Ca₇Mg₂N₆ [C2/m], P-for-N substitution (5-fold site), on 1 of 12 sublattice sites | HISS | calculated largest energy gap near the Fermi level: 2.721 eV | calculated energy of the lowest unoccupied state relative to the highest occupied state: 2.721 eV
MnNi₂W [I4/mmm], (100) slab, t_film = 7.1 Å | DFT (PBEsol) | DOS near EF (about ±0.2 eV): 0.862 states/eV per atom | spin polarisation of the electronic states near the Fermi level: -18.16 % | maximum local spin moment: 3.719 Bohr magnetons
AlLu₃O₆ [R3̄], neutral Lu self-interstitial, supercell size: 40 atoms | r²SCAN+D4 | net spin magnetic moment per cell: 1 Bohr magnetons | maximum local spin moment: 0.124 Bohr magnetons
Ga₂Se₄Zn [P4̄2m], Bi-for-Se substitution, on 1 of 16 sublattice sites | DFT (PBEsol) | ΔE_sub: 2.13 eV
PtS₆SnTi [R3], sheet, 2-layer slab | r²SCAN+rVV10 | orientationally averaged effective hole mass (harmonic average): 0.509 m0
Ga₂GeTe [I4̄2d] | HISS | calculated minimum direct band gap: 1.283 eV
AgAuCl₆Cs₂ [I4/mmm], (100) slab, t_film = 10.8 Å | hybrid DFT (HSE06) | electron affinity (EA): 4.79 eV
MnPt₆Y [P4/mmm], Zn-for-Pt substitution (next to 4 Mn and 8 Pt), on 1 of 24 sublattice sites | DFT (r2SCAN) | ΔE_sub: -0.72 eV